Simulation summary

Compound & Case & Theory & Remark & Spin-up areal resistance [fΩ m²] & Spin-down resistance-area product [fΩ m²] \\
\hline
MnP-type NiSi(010) / 4 atomic planes of hcp Ti(0001) / MnP-type NiSi(010) junction & bottom layer first, near-coincidence cell with 1, 4 and 1 surface unit cells, strain no more than 3.4%, twist angles between neighbouring crystals' close-packed directions θ$_{1}$ = 13°, θ$_{2}$ = 13° & PBEsol + Landauer transport & the same calculation in r2SCAN missed its lab check on sharp joins of pure metals; an idealized interface; a layer is distorted or partly rebuilt; its magnetic state is unsure & 6.62 & 6.62 \\
bcc Mo(110)/melt-quenched Mo$_{2}$O$_{5}$/bcc Mo(110) junction with a Mo$_{2}$O$_{5}$ thickness of about 7 Å & energetically most favorable of 3 small supercell samples, bottom-to-top layer order, in-plane alignment with close-packed rows parallel & PBEsol + Landauer transport & the same calculation in r2SCAN missed its lab check on sharp joins of pure metals; a learned potential made the glass; the film has reacted with the leads; its magnetic state is unsure & 10.7 & 10.0 \\